Simulation summary

* amorphous InGaZnO4, O atom (bonded to 1 In and 2 Ga; 3.83 Å from the defect) at interstitial H (charge -1; as a hydroxyl; nearest metals Zn at 2.4 Å, In at 2.6 Å, In at 2.6 Å, Zn at 2.8 Å and In at 3.2 Å): LAK on r2SCAN geometries (remark: such values missed their lab check; a learned potential made the glass; it may ionize in a larger cell; metals trap two of the electrons, and in HSE06 such forms are almost never as stable as charge +1; includes a lasting rearrangement of the glass) quadrupole coupling C_Q of ¹⁷O 4.80 MHz